DFT results

indium vacancy with 3 incorporated hydrogen atoms near the interface of amorphous HfO2 on amorphous In3GaZn2O8 (3.2 Å deep in a-In3GaZn2O8, measured from interface 1) was studied in HSE06 (remark: one site in one model; shallow levels aren't counted), where its lowest-formation-energy charge state with the Fermi level at the valence band edge of amorphous In3GaZn2O8 equals 2 e and its stable charge state at the CBM of amorphous In3GaZn2O8 equals 0.00 e.